Computed values

formula & symmetry & method & remark & energy of mixing from Cd2Sn4S3Se3 and Ge2Sn4S3Se3 in the P2/m structure [meV/atom] \\
\hline
CdGeSn4S3Se3 & P2/m & HSE06 & doubtful: it includes the strain energy of another functional's geometry & 8.964 \\